First-principles data

## vapor-phase abstraction reaction of SiCl(CH3)3 with oxygen atoms producing SiCl(CH2)(CH3)2 and OH
ωB97M-V//ωB97X-D3(BJ) results
reaction enthalpy at 298 K: -3.4 kJ/mol
Gibbs energy of reaction at 100 °C and 1 bar: -18.4 kJ/mol
Gibbs energy of reaction at 200 °C and 1 bar: -22.5 kJ/mol
Gibbs energy of reaction at 300 °C and 1 bar: -26.6 kJ/mol
Gibbs energy of reaction at 400 °C and 1 bar: -30.7 kJ/mol

## the gas-phase protolysis TaH3Cp2 + HBr → TaH3CpBr + CpH
ωB97M-V//ωB97X-D3(BJ) results
remark: this method missed its lab check on transition metals' reaction enthalpies
reaction enthalpy at 298 K: 68.1 kJ/mol
Gibbs energy of reaction at 100 °C and 1 bar: 47.6 kJ/mol
Gibbs energy of reaction at 200 °C and 1 bar: 42.3 kJ/mol
Gibbs energy of reaction at 300 °C and 1 bar: 37.3 kJ/mol
Gibbs energy of reaction at 400 °C and 1 bar: 32.3 kJ/mol

## Ga(CH3)3 + CH3SH → Ga(CH3S)(CH3)2 + CH4 (gas-phase protonolysis)
PBE0-D3(BJ)//ωB97X-D3(BJ) results
reaction enthalpy at 298 K: -112.0 kJ/mol

## vapor-phase abstraction reaction of Si(OCH3)4 with fluorine atoms producing Si(OCH2)(OCH3)3 and HF
r²SCAN-D4//ωB97X-D3(BJ) results
reaction enthalpy at 298 K: -169.6 kJ/mol

## the gas-phase protolysis Sc(Me-amd)Cp2 + CH3OH → Sc(CH3O)Cp2 + HMe-amd, HMe-amd: N,N'-dimethylacetamidine, Me-amd: N,N'-dimethylacetamidinate
ωB97M-V//ωB97X-D3(BJ) results
remark: this method missed its lab check on transition metals' reaction enthalpies
reaction enthalpy at 298 K: 35.0 kJ/mol
Gibbs energy of reaction at 100 °C and 1 bar: 26.8 kJ/mol
Gibbs energy of reaction at 200 °C and 1 bar: 23.9 kJ/mol
Gibbs energy of reaction at 300 °C and 1 bar: 20.9 kJ/mol
Gibbs energy of reaction at 400 °C and 1 bar: 17.8 kJ/mol

## formation of RhH(SiCl3)Cl(CO)2 from RhCl(CO)2 and SiHCl3 by gas-phase oxidative addition
PBE0-D3(BJ)//ωB97X-D3(BJ) results
remark: the same calculation in ωB97M-V missed its lab check on transition metals' reaction enthalpies
reaction enthalpy at 298 K: -90.2 kJ/mol

## bimolecular gas-phase exchange GeH(CH3)3 + Al(CH3)3 → Ge(CH3)4 + AlH(CH3)2
CCSD(T)//ωB97X-D3(BJ) results
remark: not checked against measurements
reaction enthalpy at 298 K: 7.8 kJ/mol

## bimolecular gas-phase exchange SiHCl3 + SiH4 → SiH2Cl2 + SiH3Cl
CCSD(T)//ωB97X-D3(BJ) results
remark: not checked against measurements
reaction enthalpy at 298 K: 7.1 kJ/mol